crystal; space group; system; theory; calculated VBM–CBM gap [eV]
tetragonal ScTaN2O; P4mm; P = 10 GPa; HSE; 2.1